DFT results

(101) face of alpha-cristobalite SiO₂ carrying 4.9 hydroxyls per square nanometre as single silanols, O atom (bonded to C and Zr; accepting an H bond from O; one of 4 alike) of intact adsorbed Zr(OEt)4, surface coverage 0.61 nm⁻²; r2SCAN ΔSCF on r2SCAN+rVV10 geometries (remark: its lab check passed, but had no case like this); O 1s core-level binding energy (CLBE, from the surface's pre-adsorption vacuum level, aligned to one measured peak) 536.51 eV; ΔE_B(O 1s) relative to the substrate line -1.47 eV; initial-state component of the O 1s binding energy shift with respect to the substrate line -0.72 eV; ΔBE_final(O 1s) vs. substrate peak -0.75 eV
[SbBr(OH)₂(H₂O)](aq), seesaw-shaped, spin multiplicity 1; ωB97M-V/SMD//B3LYP-D4 with 12 explicit outer waters; total charge on the outer waters from IAO population analysis 0.08 e
bare C54-TiSi2(001), C atom (in C3H9Si; bonded to 3 H and Si; one of 2 alike) of reacted SiMe3(OMe) (split into C3H9Si (on Si and Ti) and CH3O (on Ti)), coverage 0.64 per nm²; RPBE ΔSCF on r2SCAN+rVV10 geometries (remark: its lab check passed, but had no case like this; the thin slab distorts; the surface is metastable, as it has a lower form; other products may be lower); E_B(C 1s) (E_F = 0, calibrated to one experimental line) 284.23 eV
amorphous Ga-Zn oxide (Ga:Zn = 2:1), O atom (bonded to 2 Ga and 1 Zn; 3.24 Å from the defect) at an O vacancy (charge 0; the missing O was bonded to 2 Ga and 1 Zn; nearest metals Ga at 1.4 Å, Ga at 1.5 Å, Zn at 2.1 Å, Zn at 3.1 Å and Ga at 3.1 Å); HSE06 on r2SCAN geometries (remark: such values missed their lab check; a learned potential made the glass); C_Q(¹⁷O) 5.41 MHz
a-Si:H supercell of composition H₁₂Si₁₀₈ (hydrogen atomic fraction 10%), reaction Si-H + H2S → Si-SH + H2 of one molecule with one Si-H bond, bond length 1.5 Å (site chosen for a low product energy), attacked Si bonded to 1 H and 3 Si, leaving H bonded to 1 Si; r2SCAN+rVV10 (remark: a learned potential made the glass; some cells of the glass have a lower form); ZPE of the transition state minus that of the free gas and the empty glass -0.03 eV; ΔE_ZPE for the reaction of the free gas with the empty glass, with the by-product removed to the gas phase -0.08 eV
hexagonal gallium nitride, Os_Ga center, charge 0, spin 1/2, about Cs symmetry, nucleus: Ga with 4 N at 1.92 to 1.95 Å, 3.36 Å from the atom with the most spin, mean of 2 alike; HSE06 (remark: the isotropic part lacks core polarization); Fermi contact term for ⁶⁹Ga 113 MHz; ⁶⁹Ga anisotropic hyperfine parameter b (A∥ = a + 2b) 4.99 MHz
amorphous ternary oxide containing indium and gallium in a mole ratio of 1 to 2, O atom (bonded to 1 In and 2 Ga; 3.09 Å from the defect) at an O vacancy (charge +2; the missing O was bonded to 1 In and 2 Ga; nearest metals Ga at 2.1 Å, In at 2.1 Å, Ga at 2.2 Å, Ga at 2.6 Å and Ga at 3.4 Å); r2SCAN (remark: not checked against measurements; a learned potential made the glass; without the cell's charged background, about 0.2 eV higher per unit of positive charge; with the core hole its sign may differ); initial-state ΔBE(O 1s) vs. the O mean in the defect-free film 0.04 eV; initial-state chemical shift of the O 1s XPS binding energy from the same atom's defect-free value -0.05 eV
CH3CH(CH3)N adsorbed on Al/Cu-terminated θ-CuAl2(101); rev-vdW-DF2 (remark: this method missed its lab check); E_form (ref. CH₄(g), NH₃(g), H₂(g)) 1.13 eV